First-principles data

crystal, symmetry, theory, result
Y3Cu3AlIn2, No. 40, r2SCAN meta-GGA, formation energy -0.50 eV atom⁻¹
TlNiAlF6, No. 149, r2SCAN meta-GGA, VRH shear modulus G 18.20 GPa; E_Hill 48.59 GPa; elastic tensor component C11 94.68 GPa; elastic tensor component C12 47.96 GPa; elastic tensor component C13 30.17 GPa; elastic tensor component C33 57.24 GPa
Sr2Si3O8, C2/m, r2SCAN meta-GGA, formation energy -3.02 eV atom⁻¹
MgPd5Cd2, I4/mmm, GGA-PBEsol, "near-Fermi-level density of states (DOS, window half-width ≈ 0.2 eV) 0.215 states/eV per atom; VRH shear modulus G 45.77 GPa; E_Hill 124.2 GPa; elastic tensor component C11 212.4 GPa; elastic tensor component C12 80.58 GPa; elastic tensor component C13 138.3 GPa"